Computed values

ordered Cd0.25Zn0.75Te (space group I-42m, no. 121) was studied in r²SCAN+rVV10, where its mass density equals 5.74 g/cm^3, its E_hull (compound itself excluded from the hull) equals 6 meV per atom and its cohesive energy (E_coh) equals 2.57 eV per atom.